Simulation summary

HSE06 predicts that triclinic Ca3MgNb2N6 in P1, #1 (remark: doubtful: it includes the strain energy of another functional's geometry) has an energy of mixing from Ca2NbN3 and Mg2NbN3 in the C2/c structure of 25.95 meV/atom.